{"compound": "an extra Ru atom in amorphous Ge2As3Se5", "system": "charge 0, mean over cells' lowest sites", "method": "r²SCAN", "remark": "this method missed its lab check; a learned potential made the glass; the guest binds to a flaw of the glass in some cells", "distance from Ru to its nearest neighbor [Å]": 2.41}
{"compound": "cubic scandium(III) oxide", "system": "K at an interstitial site", "method": "HSE", "shortest K–O bond length, q = +1 [Å]": 2.32, "shortest K–O bond length, q = 0 [Å]": 2.32}
{"compound": "amorphous oxide of In and Zn in the atomic ratio 2:1", "system": "O atom (neighbours In at 2.14 Å (which has 5 O), In at 2.17 Å (6 O), In at 2.19 Å (5 O), In at 2.25 Å (5 O); 2.91 Å from the defect) at an O vacancy (charge +2; the missing O was bonded to 2 In and 2 Zn; nearest metals Zn at 2.0 Å, In at 2.2 Å, Zn at 2.3 Å, In at 2.4 Å and In at 3.6 Å)", "method": "r2SCAN with a full core hole", "remark": "such values missed their lab check; a learned potential made the glass; includes a lasting rearrangement of the glass", "E_onset(with defect) − E_onset(without defect) for the same atom's O K-edge absorption [eV]": 0.05, "shift of the intensity-weighted mean energy of the O K-edge absorption vs. the same atom with the defect absent [eV]": -0.11}
{"compound": "amorphous In-Ga oxide (In:Ga = 1:5)", "system": "In atom (bonded to 6 O; to 5 O without the defect; 3.22 Å from the defect) at interstitial H (charge -1; as H on metal; nearest metals Ga at 1.5 Å, Ga at 2.7 Å, Ga at 2.9 Å, In at 3.2 Å and Ga at 3.3 Å)", "method": "HSE06 on r2SCAN geometries", "remark": "such values missed their lab check, which had only other elements; a learned potential made the glass; usually not the lowest form at this charge; includes a lasting rearrangement of the glass", "¹¹⁵In C_Q [MHz]": -314}
{"compound": "monoclinic (P21/c) Hf0.5Zr0.5O2 with Ga on 3.12% of the cation sites and F on 1.56% of the anion sites", "system": "stress-free, one quasi-random Zr16Hf15GaO63F cell", "method": "HSE", "orientationally averaged static dielectric constant, clamped cell": 17.9, "lowest principal static dielectric constant at constant strain": 15.2, "intermediate principal static dielectric constant (strain-clamped)": 18.6, "highest principal static relative permittivity at constant strain": 20.0}
{"compound": "phosphorus-doped TiO₂ (anatase) with titanium vacancies (Ti sites per 16 f.u.: 4 substituted, 1 empty)", "system": "lowest arrangement found, stress-free, space group P1", "method": "DD-PBE0 on r2SCAN+rVV10 geometries", "remark": "not checked against measurements", "calculated energy band gap [eV]": 4.47}
{"compound": "amorphous oxide of Ga and Zn in the atomic ratio 5:1", "system": "O atom (bonded to 3 Ga at 1.80 to 2.01 Å) (the higher in coupling of 2 such), defect-free, quenched sample 6", "method": "r²SCAN", "remark": "such values missed their lab check; a learned potential made the glass", "¹⁷O quadrupolar coupling constant C_Q [MHz]": 5.76, "η_Q": 0.66}
{"compound": "clean TiO₂-terminated (001) surface of tetragonal SrTiO₃", "system": "etch step *TiBr + HBr(g) → *TiBr-Br + H (on 1 O) (HBr splitting its H-Br bond; once the site has reacted with 1 HBr), 1.21 nm² cell", "method": "HSE06-D3(BJ)//r2SCAN+rVV10", "remark": "not checked against measurements; other bonds change too", "reaction energy from the separated reactants to the product [eV]": -1.89}